1. RbIn8As7Te2 (P-4m2): r2SCAN meta-GGA density 5.37 g/cm³, energy above the lowest-energy combination of other phases 12 meV atom⁻¹, crystal binding energy relative to isolated atoms 2.96 eV/atom
2. (10-10) hexagonal Ca26ZrC27Se9 surface (P-6m2, hexagonal): r2SCAN meta-GGA (remark: may be polar) E_surf 0.82 J/m2
3. tetragonal ordered Hg0.5Cd0.25Zn0.25S (I-42m, tetragonal): r2SCAN+rVV10 magnetic moment per atom 0.00 μ_B/atom
4. rhombohedral Li2CrO4 (R-3, rhombohedral): r2SCAN meta-GGA density 2.47 g/cm³, energy above the lowest-energy combination of other phases -101 meV atom⁻¹, crystal binding energy relative to isolated atoms 4.71 eV/atom [experiment: density 2.426 g/cm³ (phenacite structure)]
5. orthorhombic Mg2CdS3 (Cmc2_1, orthorhombic): r2SCAN meta-GGA density 3.02 g/cm³, energy above the lowest-energy combination of other phases 15 meV atom⁻¹, crystal binding energy relative to isolated atoms 3.60 eV/atom
6. rhombohedral ordered MgHf0.5Ti0.5O3 (R3, rhombohedral), neutral O vacancy (V_O): r2SCAN meta-GGA vacancy-induced change in total magnetic moment 0.00 Bohr magnetons
7. tetragonal SrFeO4 (I4_1/a, tetragonal): r2SCAN meta-GGA density 4.18 g/cm³, energy above the lowest-energy combination of other phases 69 meV atom⁻¹, crystal binding energy relative to isolated atoms 4.81 eV/atom
8. orthorhombic ordered MgSe0.5S0.5 (Pmmn, orthorhombic): r2SCAN meta-GGA theoretical lowest direct bandgap 3.51 eV
9. ZrNi2Si2 (I4/mmm): r2SCAN meta-GGA magnetic moment per atom 0.00 μ_B/atom
10. CsHf6Ta6Ge3C6Cl6 (P-62m): r2SCAN meta-GGA magnetic moment per atom 0.00 μ_B/atom
11. cubic ZrTaC (F-43m, cubic): r2SCAN meta-GGA V/N 15.4 Å^3/atom
12. Ca5Y2O8 (C2/m), (20-1) surface: r2SCAN meta-GGA E_surf 0.80 J/m2
13. trigonal CaW4Ru45Os6 (P3m1, trigonal): r2SCAN meta-GGA shear modulus μ 191 GPa, Young modulus 480 GPa
14. Ba10(O2)(PO4)6 (P-1): DD-r2SCANH with spin-orbit coupling DD-r2SCANH minimum direct gap minus fundamental gap 0.02 eV
15. (0001) trigonal RuIrZn6 surface (P-3m1, trigonal): the study of adsorption in HSE06 (starting from r2SCAN's structures) energy of carbon adsorption with the Heyd–Scuseria–Ernzerhof (HSE06) functional 4.10 eV, E_ads of CH3 (HSE06) 0.91 eV, HSE06-calculated ΔE_C* − ΔE_CH3* 3.19 eV
16. Bi2GeTe5 (P-1): r2SCAN+rVV10 formation energy per atom -0.08 eV/atom